Ba4Pt [Pm-3m] by HISS => lowest Γ-point phonon frequency excluding acoustic modes (imaginary reported as negative) 43.90 1/cm
TiMnRhGe [F-43m] by BLYP => lowest Γ-point phonon frequency excluding acoustic modes (imaginary reported as negative) 166.5 1/cm
Nb3Co8Pt [P3m1] by PET-OMat-S (machine-learned potential) => lowest Γ-point phonon frequency excluding acoustic modes (imaginary reported as negative) 58.20 1/cm
Ba2HgAsBi [Cmc21] by MACE-MPA-0 (machine-learned potential) => lowest Γ-point phonon frequency excluding acoustic modes (imaginary reported as negative) 32.32 1/cm
Ta3Pd [Cmmm] by GGA-PBEsol => lowest Γ-point phonon frequency excluding acoustic modes (imaginary reported as negative) 62.01 1/cm
CaPb2S3 [I4/mmm] by GGA-PBEsol => lowest Γ-point phonon frequency excluding acoustic modes (imaginary reported as negative) 40.13 1/cm
Y3Rh2PtIn3 [P-62m] by PET-OMat-S (machine-learned potential) => lowest Γ-point phonon frequency excluding acoustic modes (imaginary reported as negative) 69.60 1/cm
Mg3Y4Ga [P4/mmm] by PET-OMat-S (machine-learned potential) => lowest Γ-point phonon frequency excluding acoustic modes (imaginary reported as negative) 64.65 1/cm